Calculated properties

gaseous BF3(NCMe), name: (acetonitrile)trifluoroboron by G0W0@ωB97X-D3(BJ)//ωB97X-D3(BJ) (remark: not checked against measurements) -> binding energy of occupied level 11 (counted from the highest, with levels of like energy grouped) 26.4 eV, binding energy of occupied level 12 (counted from the highest, with levels of like energy grouped) 30.7 eV, binding energy of occupied level 13 (counted from the highest, with levels of like energy grouped) 36.3 eV, binding energy of occupied level 14 (counted from the highest, with levels of like energy grouped) 37.4 eV